formula	space group	method	result
Y3AlVS7	P63	DFT (r2SCAN)	Bader partial charge averaged over Y sites 2.05 e; Bader partial charge averaged over Al sites 2.36 e; Bader partial charge averaged over V sites 1.28 e; Bader partial charge averaged over S sites -1.40 e
Ru2NbGa	P4/mmm	DFT (r2SCAN)	interband ε2 averaged over 800–2500 nm 17
Bi2SrF8	C2/m	DFT (r2SCAN)	electric field gradient Vzz at Sr 5.80 ×10²¹ V/m²; Sr quadrupolar asymmetry parameter ηQ 0.07; Sr quadrupolar coupling constant CQ (absolute value) 42.7 MHz; position of the highest-frequency peak in the strontium NQR spectrum 7.12 MHz; electric field gradient Vzz at Bi 9.50 ×10²¹ V/m²; Bi quadrupolar asymmetry parameter ηQ 0.51
Ag5MgY4	P4/mmm	DFT (r2SCAN)	shortest Mg–Ag bond length 2.96 Å; shortest Y–Ag bond length 3.13 Å
TiNiO3	P1	r²SCAN+U shifted to the HSE06 gap	static refractive index n(0) 2.26; electronic contribution to the dielectric constant 5.11; refractive index n (λ = 589 nm) 2.34; optical birefringence (λ → ∞) 0.098; birefringence at a wavelength of 589 nm 0.109; Abbe coefficient 20
Rh2CaP2	P3_221	DFT (r2SCAN)	elastic modulus c11 187 GPa; elastic modulus c12 104 GPa; elastic modulus c13 94.4 GPa; elastic modulus c33 216 GPa; elastic modulus c44 65.6 GPa; elastic modulus c14 1.8 GPa
Mg3In4Sn4	C2/m	DFT (r2SCAN)	worst-axis ρ0λ 17.4 ×10⁻¹⁶ Ω m²
AlZn2Au4Ag	R-3m	DFT (r2SCAN)	volume-specific absorption cross-section σ_abs/V of a small sphere in H₂O (400–700 nm) 14 μm²/μm³; volume-specific absorption cross-section σ_abs/V of a small sphere in H₂O (700–1350 nm) 2.6 μm²/μm³